Computed values

InSb (110)/GeSe (100) interface; r2SCAN+rVV10; interfacial work of separation: 0.296 J m-2; shortest interfacial contact distance: 3.12 Å; interfacial dipole: -0.258 eV
SrCl2 (111)/RbHoSe2 (0001) interface; r2SCAN+rVV10; interfacial work of separation: 0.122 J m-2; shortest interfacial contact distance: 3.48 Å; interfacial dipole: 0.312 eV
Y2C (10-14)/YP (100) interface, coincidence cell 2; r2SCAN+rVV10; interfacial work of separation: 1.29 J m-2; shortest interfacial contact distance: 2.76 Å; contact potential across the interface: -1.12 eV
CaWO4 (001)/ZnP2 (001) interface; r2SCAN+rVV10; interfacial work of separation: 0.600 J m-2; shortest interfacial contact distance: 2.13 Å; interfacial dipole: -0.593 eV
Pt (100)/Co2FeAl (100) interface, coincidence cell 2; r2SCAN+rVV10; interfacial work of separation: 6.18 J m-2; shortest interfacial contact distance: 2.53 Å; contact potential across the interface: 1.75 eV
InAs (110)/BeSe (110) interface; r2SCAN+rVV10; interfacial work of separation: 0.199 J m-2; shortest interfacial contact distance: 2.29 Å; interfacial dipole: -0.0918 eV
Co2FeAl (100)/CuAlTe2 (001) interface; r2SCAN+rVV10 (remark: this method failed a lab check: work of separation); interfacial work of separation: 2.15 J m-2
PbI2 (0001) [4H polytype]/KErTe2 (10-11) interface, coincidence cell 2; r2SCAN+rVV10; interfacial work of separation: 0.166 J m-2; shortest interfacial contact distance: 3.35 Å; interfacial dipole: 0.249 eV